First-principles data

| Formula | System | Theory | Remark | I_IR per cell (E ⊥ surface) [km/mol] |
|---|---|---|---|---|
| β-Si3N4(0001) surface terminated with 6.0 NH2 and 6.0 NH per nm² | band of the antisymmetric Si-N stretch of NH bonded to two Si (one mode per cell) at the reacting site after the step N-H* + SiMe2(NMe2)2 → N-SiMe(NMe2)2* + CH4, 1.5 nm² cell | rev-vdW-DF2 | not checked against measurements; the product may have lower forms | 130 |
| clean Si(001)-(2×1) surface | band of the umbrella of SiH3 bonded to Si (one mode per cell) at the reacting site after the step Si2H6(g) → Si2H5* + H* (at neighbouring atoms of two dimers in one row (bare Si and bare Ge)), 2.4 nm² cell | rev-vdW-DF2 | not checked against measurements; the product may have lower forms | 0.3 |
| hydroxylated m-HfO2(-111) with 2.3 terminal and 2.3 bridging OH groups per nm² | band of the bend of OH bonded to two Hf (the 4th highest in wavenumber of 4 such; one mode per cell) at the reacting site before the step (O)2HfCl2* + H2O → (O)2HfCl(OH)* + HCl (earlier: HfCl4 binds at O-H and loses Cl as HCl, then the grafted group loses Cl as HCl to another O-H), 1.3 nm² cell | rev-vdW-DF2 | not checked against measurements | 1.5 |
| amorphous SiO2 with 4.1 OH per nm² | band of the rock of CH3 bonded to Si (mixed with the antisymmetric Si-C stretch of CH3 bonded to Si; the 2nd highest in wavenumber of 3 such; 2 modes per cell) at the reacting site after the step O-H* + SiMe3(OEt) → O-SiMe3* + EtOH, 1.5 nm² cell | r2SCAN+rVV10 | not checked against measurements; one small patch, and a learned potential made the glass; the product may have lower forms | 10 |